DFT results

[r2SCANh] Zn7Mo6O24 (P-1, triclinic): calculated E_g = 1.37 eV
[r2SCAN] WSi31 (Cm, monoclinic): calculated E_g = 0.76 eV